Simulation summary

1. MgCr₅SeS₇ (space group R3m, No. 160): r2SCAN meta-GGA density 3.68 g/cm³, cohesive energy 4.11 eV/atom, states at Fermi level 0.314 per eV per atom
2. K₈Au₇ (space group Pm3̄m, No. 221): GGA-PBE density 5.39 g/cm³, energy above competing phases 21 meV/atom, cohesive energy 2.16 eV/atom, states at Fermi level 0.29 per eV per atom
3. Cu2ZnB2S5 (space group P1): r2SCAN meta-GGA density 4.12 g/cm³, energy above competing phases 38 meV/atom, cohesive energy 4.16 eV/atom
4. Ir3AgZn4 (space group Im-3m): r2SCAN meta-GGA density 14.20 g/cm³, cohesive energy 3.97 eV/atom, states at Fermi level 0.243 per eV per atom
5. Tl₂FeAuCl₆ (space group I4/mmm, No. 139): r2SCAN+U+rVV10 density 5.76 g/cm³, energy above competing phases 78 meV/atom
6. vanadyl dichloride (space group Imm2, No. 44): r2SCAN+U+rVV10 density 3.07 g/cm³, energy above competing phases -49 meV/atom [expt.: VOCl2 (Immm): density 2.88 g/cm³ (293 K, pycnometry)]
7. Ag3SbS4 (space group P-43m): r2SCAN meta-GGA density 4.91 g/cm³, energy above competing phases 33 meV/atom, cohesive energy 3.03 eV/atom
8. GdPt₂Al (space group Pnma, No. 62): r2SCAN meta-GGA density 12.91 g/cm³, energy above competing phases 27 meV/atom, cohesive energy 5.94 eV/atom, states at Fermi level 0.44 per eV per atom
9. LiAg2F6 (space group C2/c): r2SCAN meta-GGA density 4.79 g/cm³, energy above competing phases 38 meV/atom, cohesive energy 3.06 eV/atom
10. CaMg₃GeN₄ (space group Cm, No. 8): r2SCAN meta-GGA density 3.49 g/cm³, energy above competing phases 48 meV/atom, cohesive energy 4.22 eV/atom
11. Ba2Zn2Sb3As (space group I4mm): r2SCAN+rVV10 density 6.19 g/cm³, cohesive energy 3.20 eV/atom, states at Fermi level 0.107 per eV per atom
12. NaNiTiF₇ (space group Imma, No. 74): r2SCAN meta-GGA density 3.07 g/cm³, energy above competing phases 25 meV/atom, cohesive energy 4.79 eV/atom
13. SBr₂·H₂O (space group P2₁, No. 4): r2SCAN+D4 density 2.94 g/cm³
14. K2HfCl6 (space group I4/m): r2SCAN+rVV10 density 3.21 g/cm³, energy above competing phases -100 meV/atom, cohesive energy 4.14 eV/atom
15. ThNiP (space group P4/nmm, No. 129): r2SCAN meta-GGA density 9.72 g/cm³, energy above competing phases 287 meV/atom, cohesive energy 5.67 eV/atom, states at Fermi level 0.42 per eV per atom
16. TbNi₂Si₂ (space group I4/mmm, No. 139): GGA-PBE density 7.30 g/cm³, states at Fermi level 0.64 per eV per atom
17. NaCrGe₂O₆ (space group C2/c, No. 15): r2SCAN meta-GGA density 4.60 g/cm³, energy above competing phases -2 meV/atom, cohesive energy 4.97 eV/atom
18. ReP₂O₇ (space group R3̄, No. 148): r2SCAN meta-GGA density 4.37 g/cm³, energy above competing phases 5 meV/atom, cohesive energy 5.49 eV/atom
19. Zr₃Ni₃SnGe₂ (space group I4̄m2, No. 119), without spin polarization: r2SCAN meta-GGA density 7.52 g/cm³, cohesive energy 5.48 eV/atom
20. trirutile V₂WO₆: r2SCAN+rVV10 density 6.75 g/cm³, energy above competing phases -34 meV/atom, cohesive energy 6.52 eV/atom [expt.: density 6.64 g/cm³ (trirutile, powder, X-ray density)]
21. Rb₂KNa₃As₂ (space group Pn3̄m, No. 224): r2SCAN meta-GGA density 3.14 g/cm³, energy above competing phases 60 meV/atom, cohesive energy 1.85 eV/atom
22. radium azide (space group C2/m, No. 12): r2SCAN meta-GGA density 3.92 g/cm³, cohesive energy 4.49 eV/atom
23. Ti₂Cu₂Be₁₅ (space group R3̄m, No. 166): r2SCAN meta-GGA density 3.41 g/cm³, energy above competing phases 9 meV/atom, cohesive energy 4.11 eV/atom, states at Fermi level 0.25 per eV per atom
24. AlVO4 (space group Imma), no spin: r2SCAN+U density 4.12 g/cm³